Calculated properties

r2SCAN+rVV10 + harmonic transition-state theory on rescaled r2SCAN geometries and vibrations gives bromine diffusing interstitially in CuAl2 (I4/mcm) (along the fastest direction [001], p(Br2) = 1 bar, assuming a dilute solution and no compound formation) (remark: not checked against measurements; the small cell strains the interstitial, raising its energy; the small cell strains the saddle, raising its energy; the whole cell distorts at a saddle, so it may depend much on the cell's size; one saddle of the network is mostly a move of host atoms, with an assumed prefactor; one hop wasn't confirmed by a DFT saddle, so a barrier may be higher) a common logarithm of the permeability coefficient in atoms per metre per second at 100 °C of -32.8, a common logarithm of the permeability coefficient in atoms per metre per second at 400 °C of -10.2 and a common logarithm of the permeability coefficient in atoms per metre per second at 800 °C of 0.3.
RPBE + harmonic transition-state theory on rescaled r2SCAN geometries and vibrations predicts that chlorine diffusing interstitially in TiSi2 (Fddd) (between jumps Cl replaces a lattice Si and forces it out, transport along [001], where it is fastest, lattice parameters a, b, c in increasing order, exposed to Cl2 at 1 bar, extrapolated from the dilute regime ignoring compound formation) (remark: not checked against measurements) has a common logarithm of the permeability coefficient in atoms per metre per second at 100 °C of -48.9, a common logarithm of the permeability coefficient in atoms per metre per second at 400 °C of -19.5 and a common logarithm of the permeability coefficient in atoms per metre per second at 800 °C of -5.9.
RPBE + harmonic transition-state theory on rescaled r2SCAN geometries and vibrations gives argon diffusing interstitially in RuAl (Pm-3m) (exposed to argon at 1 bar, assuming the solute remains dilute and no compound precipitates) (remark: not checked against measurements; the small cell strains the interstitial, raising its energy; the small cell strains the saddle, raising its energy; the barrier differs much at the rougher settings that chose the path; rough, as the barrier is comparable to kT) a common logarithm of the permeability coefficient in atoms per metre per second at 100 °C of -144.3, a common logarithm of the permeability coefficient in atoms per metre per second at 400 °C of -73.0 and a common logarithm of the permeability coefficient in atoms per metre per second at 800 °C of -39.9.
r2SCAN + harmonic transition-state theory on rescaled RPBE geometries and vibrations predicts that He migration by the interstitial mechanism in Ni (Fm-3m) (ferromagnetic, under 1 bar of He, as if the solution stayed dilute and no compound formed) (remark: not checked against measurements; rough, as the barrier is comparable to kT; this functional tends to overestimate metals' moments) has a common logarithm of the permeability coefficient in atoms per metre per second at 100 °C of -50.2, a common logarithm of the permeability coefficient in atoms per metre per second at 400 °C of -20.2 and a common logarithm of the permeability coefficient in atoms per metre per second at 800 °C of -6.3.
r2SCAN + harmonic transition-state theory gives nitrogen diffusing interstitially in TiAl3 (I4/mmm) (fastest direction, in the (001) plane, at 1 bar N2, assuming a dilute solution and no compound formation) (remark: not checked against measurements; beyond the dilute limit, so only a formal value) a common logarithm of the permeability coefficient in atoms per metre per second at 100 °C of 10.7, a common logarithm of the permeability coefficient in atoms per metre per second at 400 °C of 13.9 and a common logarithm of the permeability coefficient in atoms per metre per second at 800 °C of 15.5.